## TbB3O6 (R3, no. 146)
DFT-PBE results
density: 5.73 g/cm³

## Pr2LiS2F3 (Immm, no. 71)
DFT-HSE06 results
remark: 4f levels left out
calculated band gap: 2.2 eV

## Sc4PtTe5 (C2/m, no. 12)
optB86b-vdW results
density: 6.08 g/cm³
energy above competing phases: 214 meV/atom
states at Fermi level: 0.36 per eV per atom

## GaSeI (Pca2_1, no. 29)
r²SCAN+D4 results
density: 4.68 g/cm³
energy above competing phases: -17 meV/atom
experiment: GaSeI (phase not stated): density = 4.23 g/cm³

## AlBaBO4 (P2_1/c, no. 14)
DFT-r2SCAN results
net magnetic moment: 0.0 μB/atom

## VO2 (C2/m)
r²SCAN+U results
calculated band gap: 0.6 eV
experiment: VO2 (phase not stated): band gap = 0.6 eV (insulating phase)

## As2Se3 (C2/m, no. 12)
r²SCAN+rVV10 results
density: 5.31 g/cm³
energy above competing phases: 14 meV/atom
cohesive energy: 2.97 eV/atom
experiment: As2Se3 (amorphous): density = 4.63 g/cm³; As2Se3 (phase not stated): cohesive energy = 2.93 eV per atom (heats of formation)

## CrMnF4 (I4_1md, no. 109)
DFT-r2SCAN results
formation energy: -2.8 eV/atom

## Sc3Zr2TiSi4 (P-4n2)
DFT-PBE results
net magnetic moment: 0.0 μB/atom

## FeIClF (P4_2mc, no. 105)
r²SCAN+rVV10 results
density: 4.30 g/cm³
cohesive energy: 3.47 eV/atom

## GaSbCl6 (Cc)
DFT-HSE06 results
calculated least direct gap: 4.37 eV

## Sr2ScTaO6 (Fm-3m)
DFT-r2SCAN results
formation energy: -3.5 eV/atom

## NiUSi3 (Cmmm, no. 65)
DFT-r2SCAN results
density: 7.73 g/cm³
energy above competing phases: 12 meV/atom
cohesive energy: 5.34 eV/atom
states at Fermi level: 0.47 per eV per atom

## SrTcGe (P4/nmm)
DFT-r2SCAN results
remark: the magnetic order is undecided
largest atomic moment: 1.06 μB
magnetisation: 0.00 T
size of the spin polarisation at Fermi level: 0.0 %
lead of parallel spins over the best other order: -1 meV per magnetic atom

## VLiO3 (C2/c, no. 15)
r²SCAN+rVV10 results
volume: 10 Å³/atom

## Ni4ScY (F-43m, no. 216)
DFT-r2SCAN results
net magnetic moment: 0.0 μB/atom

## ordered FeSe0.5S1.5 (P2_1, no. 4)
r²SCAN+rVV10 results
calculated band gap: 0.7 eV

## NiCuAc2O5 (Cmmm, no. 65)
DFT-r2SCAN results
formation energy: -2.5 eV/atom

## LuOF (I4_1md, no. 109)
DFT-r2SCAN results
net magnetic moment: 0.0 μB/atom

## ZnLa2Si3 (P-6m2, no. 187)
DFT-r2SCAN results
shear modulus: 57.1 GPa
Young's modulus: 139 GPa

## FeNbGe (Pnma, no. 62)
DFT-r2SCAN results
net magnetic moment: 0.0 μB/atom

## Al3MoTi4 (R-3m, no. 166)
DFT-PBE results
density: 4.75 g/cm³
energy above competing phases: 40 meV/atom
cohesive energy: 5.06 eV/atom
states at Fermi level: 0.92 per eV per atom

## CoKF4 (P4/mbm, no. 127)
r²SCAN+U results
net magnetic moment: 0.0 μB/atom

## LiBC (P6_3/mmc, no. 194)
DFT-r2SCAN results
formation energy: -0.4 eV/atom